r2SCAN+rVV10 gives the Bi$_{4}$Sb$_{3}$Te(001) surface in Pm (top layer Bi, then Bi and 2 Sb) a work function of 3.91 eV.
DFT-r2SCAN gives the Zr$_{3}$Cu$_{4}$Ge$_{2}$(10$\bar{1}$0) surface in P$\bar{6}$2m (top layer Zr, then Ge) a work function of 3.40 eV.
DFT-r2SCAN predicts that the U$_{2}$Co$_{2}$Al(110) surface in P4/mbm (top layer U, then 2 Al) has a work function of 3.14 eV.
DFT-r2SCAN gives the B2 TiCo(111) surface in Pm$\bar{3}$m (top layer a half-occupied layer of Ti, then Co) a work function of 3.35 eV.
DFT-r2SCAN predicts that the V$_{3}$Cr$_{2}$Ga(101) surface in P4/mmm (top layer VCr, then VGa) has a work function of 3.63 eV.
DFT-r2SCAN gives the MgWRu$_{2}$(111) surface in Fm$\bar{3}$m (top layer Mg, then Ru) a work function of 3.66 eV.
DFT-r2SCAN predicts that the (0001) surface of LaRh3B2 in P6/mmm (ending in half a plane of Rh over LaB2) has a work function of 3.98 eV.
DFT-r2SCAN predicts that the (011) surface of Nb2Pt3 in Immm (ending in half a plane of Pt over Pt and Nb) has a work function of 4.85 eV.